crystal; case; method; remark; mean bond length of F bound to 1 cation (at the polarization's negative face) [Å]; mean Bader charge of F bound to 1 cation (at the polarization's negative face) [e]; mean d(M–F_2c) at the P⁻ surface [Å]; average Bader charge of F bonded to 2 cations at the negative polar face [e]; mean d(M–F_3c) at the P⁻ surface [Å]; average Bader charge of F bonded to 3 cations at the negative polar face [e]
freestanding (111)-oriented Hf₀.₅Zr₀.₅O₂ thin film 8 cation layers thick, cut from the ferroelectric orthorhombic Pca2_1 phase; polar axis: c, ordering: alternate Hf/Zr planes, surface substitution: O → 2 F, count on each face: 4 per 45 Å² cell; r2SCAN+rVV10; not checked against measurements; 1.89; -0.65; 2.18; -0.74; 2.19; -0.78